DFT results

compound & space group & case & theory & remark & result \\
\hline
Sc2TaNbO8 & P2 & +1.2% uniaxial strain along [100] & DFT (PBEsol) & - & E(ε) − E(0) 0.761 meV/atom; uniaxial stress (+ tensile, − compressive) 1.895 GPa \\
Sn5GeSi10 & P2 & +2% biaxial strain in the (100) plane & GFN1-xTB (tight binding) & - & E(ε) − E(0) 5.430 meV/atom; average of the two in-plane principal stresses (tension taken as positive) 1.737 GPa \\
Mn₂ZnS₃ & Immm & uniaxial strain ε = +3% along [001] & MACE-MPA-0 (machine-learned potential) & not the ground state & E(ε) − E(0) 3.795 meV/atom; uniaxial stress (+ tensile, − compressive) 2.274 GPa \\
Fe₃PdNi₂ & C2/m & +2% biaxial strain in (001), no Poisson relaxation & EAM (force field) & - & E(ε) − E(0) 9.726 meV/atom; average of the two in-plane principal stresses (tension taken as positive) 6.141 GPa \\